Simulation summary

Task: estimate the r²SCAN result for Al in P-62m.
Answer: formation energy from the elements 0.07 eV per atom

Task: estimate the r²SCAN result for CaAu5Al2 in Immm.
Answer: formation energy from the elements -0.49 eV per atom

Task: estimate the r²SCAN result for Au2ZnAl in C2/m, No. 12.
Answer: formation energy from the elements -0.26 eV per atom

Task: estimate the r²SCAN result for Rb2MoO4 in C2/m.
Answer: formation energy from the elements -2.27 eV per atom
As measured, it has a formation enthalpy of -1493.7 kJ/mol.

Task: estimate the r²SCAN+rVV10 result for Sr2PdCuSb2 in P-6m2, No. 187.
Answer: formation energy from the elements -0.92 eV per atom

Q: What does r²SCAN give for Rh3GeB in P4/mbm, No. 127?
A: The formation energy from the elements is -0.40 eV per atom.

Q: What does r²SCAN give for Pd4Sn3 in I4/mmm, No. 139?
A: The formation energy from the elements is -0.39 eV per atom.

Q: What does r²SCAN give for BaMg4Zn9 in I4/mcm, No. 140?
A: The formation energy from the elements is -0.20 eV per atom.

Q: What does r²SCAN give for Mg4AlB10 in P6/mmm, No. 191?
A: The formation energy from the elements is -0.18 eV per atom.

Task: estimate the r²SCAN result for Ac2SeF4 in R-3m, No. 166.
Answer: formation energy from the elements -4.10 eV per atom

Q: What does r²SCAN+rVV10 give for HgH in Fddd, No. 70?
A: The formation energy from the elements is 0.09 eV per atom.

Task: estimate the r²SCAN+rVV10 result for Rb2Te2Se3 in C2/m, No. 12.
Answer: formation energy from the elements -0.64 eV per atom

Task: estimate the r²SCAN result for Nb12Sn3Te in Pmmm.
Answer: formation energy from the elements -0.25 eV per atom

Q: What does r²SCAN+rVV10 give for RbLiCeBr6 in P-31c, No. 163?
A: The formation energy from the elements is -1.81 eV per atom.

Task: estimate the r²SCAN result for PtCrTiO6 in P42nm, No. 102.
Answer: formation energy from the elements -2.02 eV per atom

Task: estimate the r²SCAN result for TaVGe in Pnma.
Answer: formation energy from the elements -0.47 eV per atom

Q: What does r²SCAN give for LaSc2Zn in P4/mmm, No. 123?
A: The formation energy from the elements is -0.15 eV per atom.

Task: estimate the r²SCAN result for LaCu4Si3 in P4/mmm, No. 123.
Answer: formation energy from the elements -0.36 eV per atom

Q: What does r²SCAN give for ordered Ta2.5Nb0.5Mn2 in P4/mmm, No. 123?
A: The formation energy from the elements is -0.07 eV per atom.

Q: What does r²SCAN+rVV10 give for Hg3Te2I2 in C2/c, No. 15?
A: The formation energy from the elements is -0.29 eV per atom.

Task: estimate the r²SCAN+rVV10 result for C13H13N in P21.
Answer: formation energy from the elements -0.05 eV per atom

Task: estimate the r²SCAN result for CaV2TeO8 in C2/m.
Answer: formation energy from the elements -2.32 eV per atom

Q: What does r²SCAN give for LaNi5Al7 in Imm2, No. 44?
A: The formation energy from the elements is -0.55 eV per atom.

Task: estimate the r²SCAN result for Y4InAlO in Cmcm.
Answer: formation energy from the elements -1.21 eV per atom

Q: What does r²SCAN give for Pd3Au4Bi in Immm, No. 71?
A: The formation energy from the elements is -0.07 eV per atom.

Task: estimate the r²SCAN+rVV10 result for Ba2AuAs2 in C2/m.
Answer: formation energy from the elements -1.11 eV per atom

Task: estimate the r²SCAN result for Ca2CmSbO6 in Pc, No. 7.
Answer: formation energy from the elements -2.86 eV per atom

Q: What does r²SCAN give for Rb3Sr2SbO6 in C2/m?
A: The formation energy from the elements is -2.12 eV per atom.

Q: What does r²SCAN+rVV10 give for Ta2PtSe4S2 in C2/m?
A: The formation energy from the elements is -0.86 eV per atom.

Q: What does r²SCAN give for Sr3Cu3Zn in Cmcm, No. 63?
A: The formation energy from the elements is -0.07 eV per atom.

Q: What does r²SCAN+U give for Ag2CuF5 in Pbam, No. 55?
A: The formation energy from the elements is -1.47 eV per atom.

Q: What does r²SCAN+U give for Li2UCl6 in P-31m, No. 162?
A: The formation energy from the elements is -2.07 eV per atom.